Calculated properties

HISS predicts that Rh2In3 [P-3m1] (-2.4% uniaxial strain along [0001]) has a lowest optical-branch frequency at the BZ center (negative for an imaginary mode) of 105.2 cm⁻¹.
DFT-PBEsol gives NiRhAl2 [Fm-3m] a lowest optical-branch frequency at the BZ center (negative for an imaginary mode) of 168.6 cm⁻¹.
MACE-MPA-0 (machine-learned potential) gives In4NAs3 [No. 38] a lowest optical-branch frequency at the BZ center (negative for an imaginary mode) of 42.23 cm⁻¹.
r2SCAN+D3(BJ) predicts that orthorhombic diantimony triselenide [No. 62] (uniaxially strained by -1% along [001]) has a lowest optical-branch frequency at the BZ center (negative for an imaginary mode) of 17.16 cm⁻¹.